DFT results

With r2SCAN meta-GGA, we obtain for Ag solute at the Σ5(210)[001] STGB in fcc Ir (most stable site, one solute atom per 0.83 nm²) a smallest Ag-Ir spacing around the Ag solute of 2.85 Å, a QTAIM charge of the Ag solute of 0.22 e and a volume of the Voronoi polyhedron around the Ag solute of 17.7 Å³.